First-principles data

[hybrid DFT (HSE06)] w-aluminium nitride, titanium-germanium pair (Ti_Al–Ge_Al), charge +1, spin 1/2, about Cs symmetry, nucleus: Al with 4 N at 1.87 to 1.90 Å, 2.97 Å from the atom with the most spin, mean of 2 alike (remark: the isotropic part lacks core polarization): principal ²⁷Al hyperfine coupling of smallest magnitude = 3.69 MHz, intermediate-magnitude principal component of A(²⁷Al) = 4.04 MHz, largest-magnitude principal value of the ²⁷Al hyperfine tensor = 5.92 MHz